Calculated properties

GdPdAl [P-62m] was studied in r2SCAN meta-GGA, where its Vzz at the Gd nucleus equals -6.67 ×10²¹ V/m², its η of the EFG at Gd equals 0.86, its Gd quadrupolar coupling constant CQ (absolute value) equals 205 MHz, its highest zero-field quadrupole resonance frequency of the Gd nuclei equals 114 MHz, its Vzz at the Al nucleus equals -1.06 ×10²¹ V/m² and its η of the EFG at Al equals 0.34.
Within r2SCAN meta-GGA, Al1 O5 Ti1 Y1 [Pbam] is found to have a Vzz at the Ti nucleus of 5.38 ×10²¹ V/m², a η of the EFG at Ti of 0.10, a Ti quadrupolar coupling constant CQ (absolute value) of 32.1 MHz and a highest zero-field quadrupole resonance frequency of the Ti nuclei of 6.88 MHz.
Ba1 Sn2 Te3 [Pmc21] was studied in r²SCAN+rVV10, where its Vzz at the Ba nucleus equals 4.68 ×10²¹ V/m², its η of the EFG at Ba equals 0.34, its Ba quadrupolar coupling constant CQ (absolute value) equals 26.7 MHz and its highest zero-field quadrupole resonance frequency of the Ba nuclei equals 13.6 MHz.
Within r2SCAN meta-GGA, Al2 Pu1 Si2 [Imma] is found to have a Vzz at the Si nucleus of -2.02 ×10²¹ V/m² and a η of the EFG at Si of 0.09.
TlAg2GaTe4 [I-4] was studied in r²SCAN+rVV10, where its Vzz at the Tl nucleus equals -2.22 ×10²¹ V/m², its η of the EFG at Tl equals 0.00, its Vzz at the Ga nucleus equals 0.36 ×10²¹ V/m², its η of the EFG at Ga equals 0.00, its Ga quadrupolar coupling constant CQ (absolute value) equals 1.50 MHz and its highest zero-field quadrupole resonance frequency of the Ga nuclei equals 0.752 MHz.
Al2 Ba1 Ga1 Pd2 [Cmcm] was studied in r2SCAN meta-GGA, where its Vzz at the Al nucleus equals -2.63 ×10²¹ V/m², its η of the EFG at Al equals 0.91, its Al quadrupolar coupling constant CQ (absolute value) equals 9.33 MHz and its highest zero-field quadrupole resonance frequency of the Al nuclei equals 2.51 MHz.
Within r2SCAN meta-GGA, Co2 Fe8 Si1 [C2/m] is found to have a Vzz at the Co nucleus of -2.03 ×10²¹ V/m², a η of the EFG at Co of 0.89, a Co quadrupolar coupling constant CQ (absolute value) of 20.7 MHz, a highest zero-field quadrupole resonance frequency of the Co nuclei of 4.05 MHz, a Vzz at the Si nucleus of 1.76 ×10²¹ V/m² and a η of the EFG at Si of 0.49.
Zr4AuInN2 [P-6m2] was studied in r2SCAN meta-GGA, where its Vzz at the In nucleus equals -26.0 ×10²¹ V/m², its η of the EFG at In equals 0.00, its In quadrupolar coupling constant CQ (absolute value) equals 486 MHz, its highest zero-field quadrupole resonance frequency of the In nuclei equals 81.0 MHz, its Vzz at the N nucleus equals -0.47 ×10²¹ V/m² and its η of the EFG at N equals 0.00.
Within r2SCAN meta-GGA, Au4 Mg3 Zr1 [P4/mmm] is found to have a Vzz at the Zr nucleus of 1.43 ×10²¹ V/m², a η of the EFG at Zr of 0.00, a Zr quadrupolar coupling constant CQ (absolute value) of 6.09 MHz and a highest zero-field quadrupole resonance frequency of the Zr nuclei of 1.83 MHz.
Br12 Cs1 Li3 Sn4 [Im-3] was studied in r²SCAN+rVV10, where its Vzz at the Cs nucleus equals 0.00 ×10²¹ V/m², its Vzz at the Li nucleus equals 0.18 ×10²¹ V/m², its η of the EFG at Li equals 0.09, its Li quadrupolar coupling constant CQ (absolute value) equals 0.174 MHz, its highest zero-field quadrupole resonance frequency of the Li nuclei equals 0.087 MHz and its Vzz at the Sn nucleus equals 0.61 ×10²¹ V/m².
Within r2SCAN meta-GGA, Ir1 Si1 Zn2 [P63/mmc] is found to have a Vzz at the Zn nucleus of -2.62 ×10²¹ V/m², a η of the EFG at Zn of 0.00, a Zn quadrupolar coupling constant CQ (absolute value) of 7.72 MHz, a highest zero-field quadrupole resonance frequency of the Zn nuclei of 2.31 MHz, a Vzz at the Si nucleus of 8.26 ×10²¹ V/m² and a η of the EFG at Si of 0.00.
Within r²SCAN+U, Mg1 Mn2 O4 [I41/a] is found to have a Vzz at the Mg nucleus of 0.028 ×10²¹ V/m², a η of the EFG at Mg of 0.00, a Mg quadrupolar coupling constant CQ (absolute value) of 0.136 MHz, a highest zero-field quadrupole resonance frequency of the Mg nuclei of 0.041 MHz, a Vzz at the Mn nucleus of -2.22 ×10²¹ V/m² and a η of the EFG at Mn of 0.78.
Within r²SCAN+rVV10, Ag1 Cl6 K2 Tl1 [P21/c] is found to have a Vzz at the K nucleus of -0.59 ×10²¹ V/m², a η of the EFG at K of 0.23, a K quadrupolar coupling constant CQ (absolute value) of 0.862 MHz, a highest zero-field quadrupole resonance frequency of the K nuclei of 0.435 MHz, a Vzz at the Tl nucleus of 2.95 ×10²¹ V/m² and a η of the EFG at Tl of 0.42.
Ga4 In1 Te7 [Pmn21] was studied in r²SCAN+rVV10, where its Vzz at the In nucleus equals -6.06 ×10²¹ V/m², its η of the EFG at In equals 0.57, its In quadrupolar coupling constant CQ (absolute value) equals 113 MHz and its highest zero-field quadrupole resonance frequency of the In nuclei equals 18.3 MHz.
Within r²SCAN+U, beta-Na2CuP2O7 is found to have a Vzz at the Na nucleus of -1.02 ×10²¹ V/m², a η of the EFG at Na of 0.70, a Na quadrupolar coupling constant CQ (absolute value) of 2.57 MHz, a highest zero-field quadrupole resonance frequency of the Na nuclei of 1.39 MHz, a Vzz at the Cu nucleus of -10.4 ×10²¹ V/m² and a η of the EFG at Cu of 0.13.
Within r2SCAN meta-GGA, Al3 Cu1 Ge2 Zr3 [P-62m] is found to have a Vzz at the Ge nucleus of -5.43 ×10²¹ V/m², a η of the EFG at Ge of 0.00, a Ge quadrupolar coupling constant CQ (absolute value) of 25.7 MHz and a highest zero-field quadrupole resonance frequency of the Ge nuclei of 4.29 MHz.